Calculated properties

Compound, Space group, Case, Functional, Remark, Result
SiO₂/GaN(11̄00) stack, -, O atom (bonded to 2 Si at 1.60 to 1.61 Å with an angle of 147°; 5.7 Å into the amorphous SiO2 from the interface) in a stack, PBEsol ΔSCF on HSE06 geometries, atoms' shifts narrowly missed their lab check; one small model of the interface, core-level O 1s binding-energy shift (relative to the mean line inside the amorphous SiO2) -0.12 eV; initial-state part of the O 1s shift (relative to the mean line inside the amorphous SiO2) -0.11 eV; final-state (screening) part of the O 1s shift (relative to the mean line inside the amorphous SiO2) -0.01 eV
amorphous SiO2 on amorphous InGaZnO4, -, O atom (bonded to 1 Si at 1.64 Å and 2 In at 2.15 to 2.23 Å; 3.2 Å from the defect's centre; 0.1 Å into the amorphous InGaZnO4 from the interface) at an O vacancy with added N (charge +3; spin moment 2 μB; 0.2 Å into the amorphous InGaZnO4 from the interface) in a stack, HSE06 ΔSCF, atoms' shifts narrowly missed their lab check; one small model of the interface; the mean of any spin-split line; includes a wider rearrangement of the stack; atoms move off their sites, core-level O 1s binding-energy shift (relative to the same atom without the defect) 1.57 eV
amorphous Ga₂O₃, -, "O atom (neighbours Ga at 1.86 Å (which has 4 O), Ga at 1.89 Å (5 O), Ga at 1.98 Å (4 O); 2.69 Å from the defect) at interstitial H (charge -1; as H on metal; nearest metals Ga at 1.6 Å, Ga at 2.3 Å, Ga at 2.6 Å, Ga at 2.7 Å and Ga at 3.1 Å)", LAK ΔSCF on r²SCAN geometries, "not checked against measurements; a learned potential made the glass; usually not the lowest form at this charge; includes a lasting rearrangement of the glass; without the cell's charged background, about 0.2 eV higher per unit of positive charge", core-level O 1s binding-energy shift (relative to its element's mean in the defect-free film) 0.26 eV
"clean NiSi(010) (Pnma setting, b the shortest axis)", -, "O atom (in C2H3O; bonded to C, and to Si of the surface) of reacted acetic acid (split into C2H3O (on Ni and Si) and OH (on Si)), adsorbate coverage of 0.89 per nm²", PBEsol ΔSCF on r²SCAN+rVV10 geometries, "not checked against measurements; the thin slab distorts; the surface is metastable, as it has a lower form; other products may be lower", "core-level O 1s binding-energy shift (relative to O bonded to C in gaseous AcOH, after adding the adsorbate-free surface's work function) -2.08 eV"
amorphous InGaZnO4 of low density (4.75 g/cm³), -, "O atom (neighbours Ga at 1.96 Å (which has 4 O), Ga at 1.97 Å (4 O), Zn at 2.07 Å (3 O), Zn at 2.07 Å (4 O); 1.94 Å from the defect) at an O vacancy holding one H (charge +1; as H on metal; the missing O was bonded to 1 In, 1 Ga and 1 Zn; nearest metals Zn at 1.8 Å, Ga at 2.2 Å, In at 2.2 Å, Ga at 3.2 Å and Zn at 3.7 Å)", r²SCAN ΔSCF, "not checked against measurements; a learned potential made the glass; without the cell's charged background, about 0.2 eV higher per unit of positive charge", core-level O 1s binding-energy shift (relative to its element's mean in the defect-free film) 0.83 eV
a-Al₂O₃-coated a-SiO₂, -, O atom (bonded to 1 Si at 1.65 Å and 2 Al at 1.79 to 1.80 Å; 1.6 Å into the amorphous Al2O3 from the interface) in a stack, HSE06 ΔSCF, atoms' shifts narrowly missed their lab check; one small model of the interface, core-level O 1s binding-energy shift (relative to the mean line inside the amorphous Al2O3) 1.32 eV
rutile GeO2, P42/mnm, "vacancy of Ge next to interstitial H, charge -3, atom: O with 2 Ge at 1.76 Å, 2.0 Å from the defect", PBEsol ΔSCF on r²SCAN geometries, such values missed their lab check, core-level O 1s binding-energy shift (relative to the perfect crystal) -2.49 eV
α-cristobalite SiO₂(101) surface with 4.9 single silanol groups per nm², -, "O atom (in C3H9OSi; bonded to C and Si; accepting an H bond from O) of the adsorbed product of the step O-SiMe3* + H2O2 → O-SiMe2(OMe)* + H2O (earlier: SiMe3(NMe2) binds at O-H and loses NMe2 as HNMe2), adsorbate coverage of 0.61 per nm²", r²SCAN ΔSCF on r²SCAN+rVV10 geometries, not checked against measurements; the product may have lower forms, core-level O 1s binding-energy shift (relative to O bonded to H and O in gaseous H2O2) -2.68 eV; initial-state part of the O 1s shift (relative to O bonded to H and O in gaseous H2O2) -0.90 eV; final-state (screening) part of the O 1s shift (relative to O bonded to H and O in gaseous H2O2) -1.78 eV